Simulation summary

According to HSE06, the (010) surface of monoclinic Co₂P₂O₇ [P2₁/c] (thickness t = 9.7 Å) (remark: not the ground state) has a theoretical electronic band gap of 4.51 eV.
According to rev-vdW-DF2+SOC, the (112̄0) surface of hexagonal FeCoPt [P6̄m2] (thickness t = 4.1 Å) has a theoretical electronic band gap of 0.00 eV.
According to HSE06, a (112̄0) slab of RbMgCrBr₆ (with a thickness of about 10 Å) has a theoretical electronic band gap of 2.37 eV.
At the DD-RSH-CAM level, triclinic LiNaPb₂Br₄Cl₂ [P1] shows a theoretical electronic band gap of 4.84 eV.
Experimentally, bulk In2Te3 (F-43m) has a band gap of 1.0 eV (298 K). According to r2SCAN, the (0001) surface of rhombohedral In₂Te₃ [R3̄c] (thickness t = 6.7 Å) has a theoretical electronic band gap of 0.51 eV.
According to PBEsol, monoclinic La₂Al₂SiGeO₁₀ [C2] has a theoretical electronic band gap of 4.06 eV.
According to OFR2, monoclinic TiTa₃NbC₄ [Cm] has a theoretical electronic band gap of 0.00 eV.
According to HSE12, the (110) surface of orthorhombic B₂NP [Pmc2₁] (thickness t = 10.0 Å) has a theoretical electronic band gap of 2.13 eV.
At the HSE06 level, the (001) surface of monoclinic Ca₂FeN₂ [C2/m] (thickness t = 22.5 Å) (remark: not the ground state) shows a theoretical electronic band gap of 0.78 eV.
According to HSE03, the (112̄0) surface of hexagonal Zr₄SnC₂Se [P6̄m2] (thickness t = 8.5 Å) has a theoretical electronic band gap of 0.00 eV.
According to HISS, the (010) surface of Sc6Zn5Si [Cmmm] (21.0 Å film) has a theoretical electronic band gap of 0.00 eV.
At the BEEF-vdW level, the (100) surface of LaGaAl3 [I4mm] (6.4 Å film) shows a theoretical electronic band gap of 0.00 eV.